Simulation summary

* NbBr₂I₂ [Immm], tellurium on the iodine site (site 1 of 2), 1-in-16 replacement: HSE06+D3 calculated max. energy gap near EF 1.359 eV, calculated occupied-unoccupied gap 1.359 eV, total magnetic moment per cell 1 Bohr magnetons, largest local spin magnetic moment μ_spin 0.439 Bohr magnetons
* Zn₃Cd₂S₂Te₃ [R3m], neutral native zinc interstitial, 30-atom supercell, referenced to the pure elements: HSE06 ΔEf 1.1 eV
* Al₄In₄P₃As₅ [Cm]: HSE06 calculated max. energy gap near EF 1.660 eV, calculated occupied-unoccupied gap 1.660 eV
* intermetallic LaSc₂Ga₄(001) [Immm], 8.8 Å thick: SG4 D(E) averaged from about 0.2 eV below to about 0.2 eV above EF 0.551 states/eV per atom
* barium magnesium germanide (Ba₂Mg₆Ge₃) [P31m], tin on the germanium site, 1-in-9 replacement: r²SCAN ΔE_sub 0.0 eV
* intermetallic Fe₂Ir₅Ni₂(100) [C2/m], 10.5 Å thick: GGA-PBEsol (remark: not the ground state) vacuum work function 5.2 eV
* Ca2Mn3ReO16 [Cm]: GGA-PBEsol (remark: doubtful: it includes the strain energy of another functional's geometry) heat of formation -1.7 eV per atom
* intermetallic Sr₃CaAl₈ [P3m1], tin on the aluminum site (site 1 of 4), 1-in-24 replacement: r²SCAN D(E) averaged from about 0.4 eV below to about 0.4 eV above EF 0.457 states/eV per atom
* intermetallic Ta₂NbMo₅ [I4/mmm]: r²SCAN length of lattice vector a 4.524 Å, lattice parameter c 12.81 Å
* copper silicide (Cu₃Si) [C2/m], bismuth on the silicon site, 1-in-8 replacement: r²SCAN D(E) averaged from about 0.4 eV below to about 0.4 eV above EF 0.292 states/eV per atom
* PbSbO₂I, (110)-oriented film, ca. 11 Å thick, in the ordered crystal's own setting: LDA VBM depth below vacuum 6.1 eV
* intermetallic FeRh₂Al₃(110) [P4/mmm], 8.3 Å thick: r²SCAN vacuum work function 4.8 eV
* hafnium aluminum phosphide (Hf₄AlP) [I422], (100) surface plane, 9.8 Å thick: r²SCAN D(E) averaged from about 0.2 eV below to about 0.2 eV above EF 0.581 states/eV per atom
* GaTa₄Te₄Se₄ [F4̄3m], aluminum on the gallium site, 1-in-4 replacement: r²SCAN D(E) averaged from about 0.4 eV below to about 0.4 eV above EF 0.586 states/eV per atom
* BiI₂Br [P1]: HISS calculated band gap 3.4 eV
* Pu₂O₂S [P3̄m1]: MS0 largest local spin magnetic moment μ_spin 5.002 Bohr magnetons
* KPdH [Cmcm]: HSE06 calculated max. energy gap near EF 1.721 eV, calculated occupied-unoccupied gap 1.721 eV
* RuPS(001) [P2₁/c], 5.4 Å thick: r²SCAN (remark: doubtful: it includes the strain energy of another functional's geometry) surface energy 1.0 J/m²
* Al₂B₃P₄As(112̄0) [R3m], 5.2 Å thick: GGA-PBEsol surface energy 1.0 J/m²
* intermetallic MnAl₁₂ [Im3̄], cadmium on the aluminum site, 1-in-24 replacement: HSE06 ΔE_sub 0.8 eV
* intermetallic LaPdAg₂In₄ [R3̄m]: MACE-MPA-0 (machine-learned potential) incompressibility 61 GPa
* oP10-FeB₄, carbon on the boron site (6-fold site), 1-in-32 replacement: LDA D(E) averaged from about 0.4 eV below to about 0.4 eV above EF 0.312 states/eV per atom
* yttrium manganese iron germanide (Y₂MnFe₃Ge₄) [C222]: SevenNet-0 (machine-learned potential) heat of formation -0.5 eV per atom
* AuCuSeS3 [P21/m]: GGA-PBEsol (remark: without LO-TO splitting) maximum zone-center phonon frequency (no LO-TO splitting) 430 cm-1